First-principles data

Task: estimate the r²SCAN result for BiInTa2O8 [P-1].
Answer: r.m.s. amplitude of vibration of bismuth parallel to the a axis at 298 K 0.080 Å, root-mean-square displacement of bismuth atoms along b at 298 K 0.082 Å, 298 K rms displacement ⟨u_c²⟩^(1/2) of bismuth atoms 0.092 Å, r.m.s. amplitude of vibration of indium parallel to the a axis at 298 K 0.063 Å, root-mean-square displacement of indium atoms along b at 298 K 0.074 Å and 298 K rms displacement ⟨u_c²⟩^(1/2) of indium atoms 0.069 Å